DFT results

DFT-LDA predicts that tetragonal NbBi (space group I41md) (+1.6% equibiaxial strain in (001), other strain components zero) has a frequency of the lowest Γ-point optical mode (negative values denote imaginary frequencies) of 83.43 cm^-1. MACE-MPA-0 (machine-learned potential) gives CrFeCoNi (space group Pmm2) a frequency of the lowest Γ-point optical mode (negative values denote imaginary frequencies) of 110.9 cm^-1. DFT-LDA predicts that orthorhombic Ga2BAs3 (space group Imm2) (under biaxial strain of -2% in the (010) plane) has a frequency of the lowest Γ-point optical mode (negative values denote imaginary frequencies) of 76.92 cm^-1. CHGNet 0.3.0 (machine-learned potential) gives Mg2GeCo3O6 (space group P3m1) a frequency of the lowest Γ-point optical mode (negative values denote imaginary frequencies) of -100.9 cm^-1. PET-MAD-S 1.6 (machine-learned potential) predicts that orthorhombic Pt2AgZn (space group Pmmm) (under biaxial strain of +1% in the (100) plane) has a frequency of the lowest Γ-point optical mode (negative values denote imaginary frequencies) of 69.92 cm^-1. DFT-LDA gives α-Al2O3 (at 5 GPa) a frequency of the lowest Γ-point optical mode (negative values denote imaginary frequencies) of 317.8 cm^-1. GGA-PBEsol gives ilmenite-type ZnTiO3 a frequency of the lowest Γ-point optical mode (negative values denote imaginary frequencies) of 138.4 cm^-1, a one-third of the trace of the high-frequency dielectric tensor of 5.901, a long-wavelength refractive index n∞ averaged over polarisation directions of 2.429 and a birefringence (ne − no) of -0.240. SevenNet-0 (machine-learned potential) predicts that RuIrNiSi6 (space group I4mm) has a frequency of the lowest Γ-point optical mode (negative values denote imaginary frequencies) of 52.59 cm^-1. SevenNet-l3i5+D3(BJ) (machine-learned potential) gives rhombohedral Al2PSb (space group R3m) (applied [1-100]–[11-20] shear of +1.2%) a frequency of the lowest Γ-point optical mode (negative values denote imaginary frequencies) of 78.89 cm^-1. r²SCAN predicts that hexagonal NiB (space group P63/mmc) has a frequency of the lowest Γ-point optical mode (negative values denote imaginary frequencies) of 202.3 cm^-1. MACE-MPA-0 (machine-learned potential) gives trigonal Sc2AlN3 (space group P-3m1) a frequency of the lowest Γ-point optical mode (negative values denote imaginary frequencies) of 180.1 cm^-1. GGA-PBEsol gives Ba2OS (space group R-3m) (+2% biaxial strain in the (0001) plane, other dimensions held) a frequency of the lowest Γ-point optical mode (negative values denote imaginary frequencies) of 60.68 cm^-1, a one-third of the trace of the high-frequency dielectric tensor of 4.824, a long-wavelength refractive index n∞ averaged over polarisation directions of 2.196 and a birefringence (ne − no) of 0.002. r²SCAN gives orthorhombic TiSiO4 (space group Cmmm) a frequency of the lowest Γ-point optical mode (negative values denote imaginary frequencies) of 122.1 cm^-1. r²SCAN predicts that orthorhombic LiInOTe (space group Pmm2) (under biaxial strain of -2.25% in the (001) plane) (remark: doubtful: it relaxed to a cell whose proportions differ from the given one's by over 8%) has a frequency of the lowest Γ-point optical mode (negative values denote imaginary frequencies) of 59.87 cm^-1. GGA-PBE gives hexagonal TiSiC2 (space group P63mc) a frequency of the lowest Γ-point optical mode (negative values denote imaginary frequencies) of 81.29 cm^-1. PET-OMAD-S (machine-learned potential) predicts that monoclinic Cd4SSeTe2 (space group Pm) has a frequency of the lowest Γ-point optical mode (negative values denote imaginary frequencies) of 29.20 cm^-1.